- cubic Al (aluminum) (Fm-3m), Au–vacancy pair, in the lowest form on its migration path: r²SCAN (remark: a rival form or path lies close; the same calculation in PBEsol missed its lab check) trace of the relaxation volume tensor -4.5 Å3
- cubic BN (boron nitride) (F-43m), pair made of B-site Si and N-site C, in its lowest form at each charge: HSE (remark: not checked against measurements) ΔV_rel (q = +1, E_F = E_V) 8.3 Å3, charge-state +1 relaxation volume, Fermi level pinned to the conduction band edge 8.9 Å3, dΔE_f/dε for (001) in-plane biaxial strain (positive in tension), q = +1, ε_F = 0 at the VBM -328 meV/%, rate of change of the formation energy with uniaxial-stress tensile strain along [110], q = +1, Fermi energy at the valence band edge, lowest value over orientations -190 meV/%, max ∂E_form/∂ε for [110] uniaxial stress, tension positive, maximum taken over orientations, charge state q = +1, ε_F = VBM -141 meV/%
- diamond-cubic germanium (Fd-3m), substitutional vanadium, in its lowest form at each charge: r²SCAN ΔV_rel (q = -1, E_F = E_V) 4.6 Å3, charge-state -1 relaxation volume, Fermi level pinned to the conduction band edge -2.9 Å3, dΔE_f/dε for (001) in-plane biaxial strain (positive in tension), q = -1, ε_F = 0 at the VBM -27 meV/%, first derivative of the defect formation energy with respect to tensile strain, [110] uniaxial stress, q = -1, Fermi level pinned at the top of the valence band -13 meV/%
- cubic scandium oxide (Ia-3), pair made of O-site N and O-site N, in its lowest form at each charge: HSE (remark: not checked against measurements) ΔV_rel (q = +1, E_F = E_V) 3.0 Å3, charge-state +1 relaxation volume, Fermi level pinned to the conduction band edge 4.3 Å3
- ZrSiO4 (I41/amd), F on O's site next to P on Si's site, in its lowest form at each charge: r²SCAN (remark: not checked against measurements) relaxation volume in charge state 0 2.2 Å3, slope of the defect formation energy versus biaxial strain in the (001) plane (tensile positive) for charge state 0 10 meV/%, minimum ∂E_form/∂ε over orientations, uniaxial tension along [100] with lateral relaxation, charge state 0 -9 meV/%, highest slope of formation energy vs. tensile strain among defect orientations, uniaxial stress along [100], charge 0 19 meV/%
- rutile tin dioxide (P4₂/mnm), pair made of Sn-site Ga and Sn-site Al, in its lowest form at each charge: DD-r²SCAN (remark: the pair may not be bound; not checked against measurements) ΔV_rel (q = -2, E_F = E_V) -10.4 Å3, charge-state -2 relaxation volume, Fermi level pinned to the conduction band edge -27.7 Å3, dΔE_f/dε for (001) in-plane biaxial strain (positive in tension), q = -2, ε_F = 0 at the VBM 113 meV/%, first derivative of the defect formation energy with respect to tensile strain, [100] uniaxial stress, q = -2, Fermi level pinned at the top of the valence band 22 meV/%
- hexagonal lanthanum oxide, interstitial Pd, in the lowest form on its migration path: r²SCAN (remark: a rival form or path lies close; not checked against measurements) ΔV_rel (q = +2, E_F = E_V) 21.7 Å3, charge-state +2 relaxation volume, Fermi level pinned to the conduction band edge 22.3 Å3
- wurtzite GaN (P63mc), Zn on Ga's site next to Zn on Ga's site, in its lowest form at each charge: HSE (remark: not checked against measurements) ΔV_rel (q = -1, E_F = E_V) 3.8 Å3, charge-state -1 relaxation volume, Fermi level pinned to the conduction band edge -2.3 Å3, dΔE_f/dε for (001) in-plane biaxial strain (positive in tension), q = -1, ε_F = 0 at the VBM -15 meV/%, rate of change of the formation energy with uniaxial-stress tensile strain along [100], q = -1, Fermi energy at the valence band edge, lowest value over orientations -26 meV/%, max ∂E_form/∂ε for [100] uniaxial stress, tension positive, maximum taken over orientations, charge state q = -1, ε_F = VBM 36 meV/%
- B4 zinc oxide, Zn-site Sc, in its lowest form at each charge: HSE (remark: not checked against measurements) ΔV_rel (q = +1, E_F = E_V) 5.9 Å3, charge-state +1 relaxation volume, Fermi level pinned to the conduction band edge 8.5 Å3, dΔE_f/dε for (001) in-plane biaxial strain (positive in tension), q = +1, ε_F = 0 at the VBM -89 meV/%, first derivative of the defect formation energy with respect to tensile strain, [100] uniaxial stress, q = +1, Fermi level pinned at the top of the valence band -25 meV/%
- cubic AlIr (Pm-3m), Br at a vacancy trap on the Al sublattice, Br next to 8 Ir and 6 Al: r²SCAN (remark: the real crystal is probably full of vacancies, unlike this ideal one; rough, from a coarse k-mesh) trace of the relaxation volume tensor 10.6 Å3
- rhombohedral lanthanum aluminate (R-3c), interstitial As, in the lowest form on its migration path: r²SCAN (remark: rough, as the host's stress is far from linear; depends on the cell's size; a rival form or path lies close; not checked against measurements) ΔV_rel (q = -1, E_F = E_V) 34.1 Å3, charge-state -1 relaxation volume, Fermi level pinned to the conduction band edge 35.0 Å3
- hafnon (hafnium silicate), pair made of Si-site P and O-site N, in its lowest form at each charge: DD-r²SCAN (remark: not checked against measurements) ΔV_rel (q = +1, E_F = E_V) 0.4 Å3, charge-state +1 relaxation volume, Fermi level pinned to the conduction band edge 4.3 Å3